We ran PBE on the (100) surface of In4GaAs2Bi3 [I-4m2] (9.2 Å film) and found that its electron work function is 4.10 eV. When a two-dimensional (2D) nanosheet of MnBi2Te4 [R-3m] (2 layers) is calculated with TPSS, the ionization potential (IP) is 4.61 eV. We ran WC on Ta2NbSb [Ama2] and found that its DOS within ~0.4 eV of E_F is 0.506 states/eV per atom. We ran r2SCAN on a (110)-oriented surface of zinc-blende CdSe [F-43m] (6.6 Å film) and found that its ionization potential (IP) is 5.88 eV. Measurements on CdSe (phase not stated) find an ionisation energy of 6.62 eV (single crystal, (110) face, 1x1 surface). We ran PBEsol on a (001)-oriented surface of TiCoSi [Pnma] (13.8 Å film) (remark: doubtful: it includes the strain energy of another functional's geometry) and found that its specific surface energy is 2.98 J/m². We ran PBEsol on LiHg [R-3m] and found that its a-axis lattice constant is 3.176 Å and its c is 13.21 Å. We ran rSCAN on O_N (site 3 of 3) in Hf4ZrN5 [Immm] (10% O) and found that its DOS within ~0.4 eV of E_F is 0.302 states/eV per atom. We ran MACE-MPA-0 (machine-learned potential) on TiMoN2 [P-6m2] and found that its volume per atom is 11.2 Å³/atom. When Fe2Co5 [C2/m] is calculated with r2SCAN, the DOS within ~0.2 eV of E_F is 0.656 states/eV per atom, the near-E_F spin polarization is -59.09 % and the max. atomic spin moment m_s is 2.913 μ_B. We ran PBEsol on a (010)-oriented surface of InGaN2 [Cm] (6.7 Å film) and found that its specific surface energy is 1.50 J/m². When CoPtGeSi [Pmn2_1] is calculated with optB86b-vdW (remark: doubtful: it includes the strain energy of another functional's geometry), the E_form is -0.47 eV per atom. We ran PBE+D3(BJ) on a two-dimensional (2D) nanosheet of CdZnCl4 [C2/m] (1 layer) and found that its average nearest-neighbor distance is 2.514 Å, its thickness t measured between outermost atomic centres is 3.014 Å, its a-axis lattice constant is 3.686 Å and its unit-cell parameter b is 12.81 Å.